Within r2SCAN, ordered In$_{0.75}$Ga$_{0.25}$P$_{0.25}$Sb$_{0.75}$ [R3m, #160] is found to have a length of lattice vector a of 4.446 Å, a unit-cell parameter c of 43.71 Å, a crystallographic density D$_x$ of 5.395 g cm⁻³, an average nearest-neighbour interatomic distance of 2.669 Å and a shortest interatomic distance of 2.560 Å.

The (100) surface of TiRhPtAu [I-4m2] (11.9 Å film) was studied in r2SCAN, where its electronic DOS in a window of about ±0.2 eV centered on the Fermi energy equals 0.613 states/eV per atom.

Within HSE12, a substitutional Cu impurity at the Pd site in L12 FePd$_3$ (1 of 24 replaced) is found to have an electronic DOS in a window of about ±0.4 eV centered on the Fermi energy of 0.296 states/eV per atom, a spin polarisation of the electronic states near the Fermi level of -15.60 %, a net magnetic moment of the simulation cell (spin only) of 36.22 μ_B and a highest spin moment of any atom of 3.914 μ_B.

A neutral missing Pt atom (site 2 of 4) in Pt$_9$AuCu$_2$ [P4/mmm, #123] (48-atom supercell, referenced to the pure elements) was studied in SOGGA (remark: doubtful: it includes the strain energy of another functional's geometry), where its formation energy E$_f$ equals 2.16 eV.

Ti$_6$C$_3$S$_2$ [C2/m, #12] was studied in PBEsol, where its computed band gap equals 0.00 eV.

A (010) slab of ordered Mg$_{0.4}$Cd$_{0.4}$Hg$_{0.2}$S [Cm, #8] (thickness t = 8.2 Å) was studied in HISS, where its computed smallest valence-to-conduction band gap at the same k-point equals 3.430 eV.

Within WC, H substituting for O (4-fold site) in fergusonite YNbO4 [C2/c] (1 in 16) is found to have a net magnetic moment of the simulation cell (spin only) of 1 μ_B and a highest spin moment of any atom of 0.515 μ_B.

Within HSE06, a substitutional B impurity at the N site in WC-type WN (3.7% B doping) is found to have an electronic DOS in a window of about ±0.4 eV centered on the Fermi energy of 0.391 states/eV per atom.